We ran r²SCAN+rVV10//rev-vdW-DF2 on the splitting of surface-bound Ta(CH$_{3}$)$_{2}$(NH$_{2}$)Cl$_{2}$ into surface-bound Ta(CH$_{3}$)(NH$_{2}$)Cl$_{2}$ and CH$_{3}$ on the nitrogen-terminated (10$\bar{1}$1) face of the epsilon phase of TaN (remark: the same calculation in rev-vdW-DF2 missed its lab check; a bond is so stretched that an adsorbate may be little more than its pieces) and found that its activation energy (E$_{a}$) relative to the adsorbed reactant state is 0.26 eV. We ran DD-r²SCAN on Sn$_\text{Al}$ in α-Al$_{2}$O$_{3}$ (R$\bar{3}$c, no. 167) (net spin 1 μB at charge 0 and 0 μB at charge -1) (remark: one charge is never the lowest (negative U); such values missed their lab check) and found that its ΔE$_{rel}$ at q = 0, initial geometry q = -1 is 1.62 eV, its Huang–Rhys factor in charge state 0, starting from the geometry of charge state -1 is 31, its effective mode energy in charge state 0, one-dimensional 0/-1 configuration coordinate is 45 meV, its ΔE$_{rel}$ at q = -1, initial geometry q = 0 is 1.68 eV, its Huang–Rhys factor in charge state -1, starting from the geometry of charge state 0 is 34 and its effective mode energy in charge state -1, one-dimensional 0/-1 configuration coordinate is 43 meV. When an S atom (in SH; bonded to H, and to Zn of the surface) of the adsorbed product of the step OH* + H2S → SH* + H2O on hydroxylated wurtzite ZnO(0001), with 5.6 bridging OH per nm² (coverage 0.92 per nm²) is calculated with HSE06 ΔSCF on r²SCAN+rVV10 geometries (remark: not checked against measurements; the slab has an unscreened polarization field; the product may have lower forms), the sulfur 2p3/2 core-electron binding energy shift (ΔCEBE) from S bonded to 2 H in gaseous H$_{2}$S is -5.33 eV. When Re on W's site in 2H-WSe2 (P63/mmc) (net spin 1 μB at charge 0 and 0 μB at charge -1) is calculated with HSE06 + one-dimensional multiphonon theory (remark: such values missed their lab check badly, and real capture can be far faster), the direct multiphonon electron capture cross-section at room temperature, charge state 0 is 3.2e-15 cm², the direct multiphonon electron capture cross-section at 150 K, charge state 0 is 2.2e-15 cm², the direct multiphonon electron capture cross-section at 450 K, charge state 0 is 3.1e-15 cm², the direct multiphonon electron capture coefficient at room temperature for the defect in charge state 0 is 5.6e-08 cm³/s and the apparent activation energy for thermally activated electron capture, from σ$_{n}$(T) near 300 K, capture at charge 0 is 0.00 eV.